{"compound": "InZn2", "space_group": "I4/mmm", "method": "PET-OMat-S (machine-learned potential)", "lowest optical phonon frequency at Γ (imaginary shown as negative) [cm^-1]": 40.88}
{"compound": "Sr2PdGa3", "space_group": "P-6m2", "method": "PBEsol", "E_form [eV per atom]": -0.57}